With PBEsol+DMFT, we obtain for MoPtNi2 in I-4m2, No. 119 a largest local d moment surviving at long times in the paramagnet of 0.225 μB, a largest instantaneous d-shell moment m_inst of 1.804 μB and a quasiparticle mass renormalization of 1.300.
Calculations on VNbO4 in Cmm2, No. 35 with PBEsol+DMFT yield a largest local d moment surviving at long times in the paramagnet of 1.919 μB and a largest instantaneous d-shell moment m_inst of 2.164 μB.